DFT results

compound  symmetry  system  functional  remark  result
hexagonal La$_{2}$O$_{3}$  -  under +2.4% shear between [0001] and [1$\bar{1}$00]  PBEsol  -  E(ε) − E(0) 1.877 meV/atom; τ$_{shear}$ 1.582 GPa
hexagonal Ti$_{4}$InN$_{2}$S  P$\bar{6}$m2  (11$\bar{2}$0) biaxial strain, ε = +2.4%  PET-OMat-S (machine-learned potential)  -  E(ε) − E(0) 13.27 meV/atom; ⟨σ$_{∥}$⟩ (tension positive) 6.349 GPa
triclinic CsGeTaS$_{5}$  P$\bar{1}$  under biaxial strain of +3.6% in the (001) plane, other dimensions fixed  PBEsol  -  E(ε) − E(0) 8.364 meV/atom; ⟨σ$_{∥}$⟩ (tension positive) 1.489 GPa
MgSc$_{2}$S$_{4}$ thiospinel  -  +3% axial strain along [001] at fixed cross-section  PET-MAD-S 1.6 (machine-learned potential)  -  E(ε) − E(0) 5.969 meV/atom; σ (uniaxial, tension positive) 2.931 GPa
orthorhombic La$_{4}$NiO$_{8}$  Cmmm  under +4.5% shear between [010] and [001]  PET-OMAD-S (machine-learned potential)  -  E(ε) − E(0) 1.413 meV/atom; τ$_{shear}$ 1.928 GPa
Sn4Ge5Si5  R3m  -2% biaxial strain in the (0001) plane  PBEsol  -  E(ε) − E(0) 9.892 meV/atom; ⟨σ$_{∥}$⟩ (tension positive) -3.178 GPa
Al2B3P4As  R3m  -2% biaxial strain in the (0001) plane  PBEsol  -  E(ε) − E(0) 9.430 meV/atom; ⟨σ$_{∥}$⟩ (tension positive) -4.828 GPa
tetragonal Ni$_{3}$Cu$_{5}$  P4mm  +2% axial strain along [110] at fixed cross-section  PET-OMat-S (machine-learned potential)  -  E(ε) − E(0) 3.605 meV/atom; σ (uniaxial, tension positive) 4.954 GPa
orthorhombic YAuOS  Cmme  under biaxial strain of +2% in the (001) plane, other dimensions fixed  PBEsol  -  E(ε) − E(0) 9.118 meV/atom; ⟨σ$_{∥}$⟩ (tension positive) 4.250 GPa
orthorhombic Pt$_{5}$Ag$_{3}$  Amm2  under biaxial strain of +1% in the (001) plane, other dimensions fixed  PET-OMat-S (machine-learned potential)  -  E(ε) − E(0) 3.842 meV/atom; ⟨σ$_{∥}$⟩ (tension positive) 3.691 GPa
monoclinic Cu$_{2}$ZnSi$_{2}$  C2/m  (001) biaxial strain, ε = -2%  HSE06  doubtful  E(ε) − E(0) 6.618 meV/atom
tetragonal Y$_{2}$AgCd  P4/mmm  (001) biaxial strain, ε = +1.2%  MACE-MPA-0 (machine-learned potential)  -  E(ε) − E(0) 1.617 meV/atom; ⟨σ$_{∥}$⟩ (tension positive) 0.861 GPa
orthorhombic Ba$_{2}$ZnBi$_{2}$  Ibam  +1.2% uniaxial deformation along [010]  r2SCAN  -  E(ε) − E(0) 0.880 meV/atom; σ (uniaxial, tension positive) 0.687 GPa
Ti2MoWAg6Al6  Fmmm  +2.4% uniaxial strain along [010], other dimensions held  EAM (force field)  -  E(ε) − E(0) 3.281 meV/atom; σ (uniaxial, tension positive) 2.416 GPa
orthorhombic Bi$_{2}$WO$_{6}$  Aea2  (100) biaxial strain, ε = +2%  MACE-MPA-0 (machine-learned potential)  -  E(ε) − E(0) 4.038 meV/atom; ⟨σ$_{∥}$⟩ (tension positive) 2.097 GPa
rhombohedral Cd$_{2}$HfTiO$_{6}$  R3  +3% uniaxial deformation along [0001]  N12  -  E(ε) − E(0) 4.873 meV/atom; σ (uniaxial, tension positive) 4.561 GPa
monoclinic PbGe$_{3}$SSe$_{3}$  Cm  -2.25% axial strain along [010] at fixed cross-section  r2SCAN  -  E(ε) − E(0) 3.565 meV/atom; σ (uniaxial, tension positive) -2.100 GPa
cubic CrCo$_{2}$Ge  Fm$\bar{3}$m  (110) biaxial strain, ε = -3%  PET-OMat-S (machine-learned potential)  -  E(ε) − E(0) 26.49 meV/atom; ⟨σ$_{∥}$⟩ (tension positive) -12.65 GPa
TiWMn  I4mm  +2% biaxial strain in the (110) plane, other dimensions held  mBEEF  doubtful: the reference from which the result counts may be unsound  E(ε) − E(0) 16.81 meV/atom; ⟨σ$_{∥}$⟩ (tension positive) 11.38 GPa
orthorhombic Hg$_{4}$ZnSe$_{4}$Te  Imm2  (001) biaxial strain, ε = +1%  r2SCAN  -  E(ε) − E(0) 0.757 meV/atom; ⟨σ$_{∥}$⟩ (tension positive) 0.420 GPa
MnCo7  Fm-3m  +2% biaxial strain in the (001) plane, other dimensions held  MEAM (force field)  -  E(ε) − E(0) 11.20 meV/atom; ⟨σ$_{∥}$⟩ (tension positive) 7.690 GPa
Mg5Pd4Pt  P4/mmm  +3.38% shear strain between [100] and [001]  mBEEF  -  E(ε) − E(0) 4.441 meV/atom; τ$_{shear}$ 2.728 GPa
orthorhombic Sc$_{4}$Sb$_{3}$Se  Cmmm  (001) biaxial strain, ε = +0.5%  PET-OMAD-S (machine-learned potential)  -  E(ε) − E(0) 0.478 meV/atom; ⟨σ$_{∥}$⟩ (tension positive) 0.656 GPa
monoclinic YP$_{5}$  P2$_{1}$/m  +3% axial strain along [100] at fixed cross-section  PBEsol  -  E(ε) − E(0) 5.683 meV/atom; σ (uniaxial, tension positive) 3.107 GPa
scheelite-type BaWO$_{4}$  I4$_{1}$/a  (001) biaxial strain, ε = -0.75%  r2SCAN  -  E(ε) − E(0) 0.840 meV/atom; ⟨σ$_{∥}$⟩ (tension positive) -0.865 GPa
beta-W-type Nb$_{3}$In  -  +1.5% uniaxial deformation along [110]  PET-OMat-S (machine-learned potential)  -  E(ε) − E(0) -0.340 meV/atom; σ (uniaxial, tension positive) -0.151 GPa
tetragonal SnO$_{2}$  I4/m  under +2.25% shear between [100] and [001]  rigid-ion Morse (force field)  -  E(ε) − E(0) 1.844 meV/atom; τ$_{shear}$ 1.744 GPa
tetragonal Nb$_{5}$CuAl$_{4}$  P4/mmm  (110) biaxial strain, ε = -0.8%  PET-OMat-S (machine-learned potential)  -  E(ε) − E(0) 0.339 meV/atom; ⟨σ$_{∥}$⟩ (tension positive) -0.342 GPa
orthorhombic Sr$_{2}$Fe$_{4}$GeP$_{3}$  Amm2  under +2.25% shear between [100] and [010]  PET-OMat-S (machine-learned potential)  -  E(ε) − E(0) 1.953 meV/atom; τ$_{shear}$ 1.667 GPa
BaCaCdSb2  Cmc21  +3% uniaxial strain along [100], other dimensions held  PBEsol  -  E(ε) − E(0) 7.163 meV/atom; σ (uniaxial, tension positive) 2.350 GPa
tetragonal NpIr$_{2}$Si$_{2}$  P4/nmm  +1.5% uniaxial deformation along [001]  PET-OMat-S (machine-learned potential)  not the ground state  E(ε) − E(0) 2.152 meV/atom; σ (uniaxial, tension positive) 2.617 GPa
SC16 GaAs  -  (001) biaxial strain, ε = +2.4%  HSE06  -  E(ε) − E(0) 10.66 meV/atom; ⟨σ$_{∥}$⟩ (tension positive) 3.280 GPa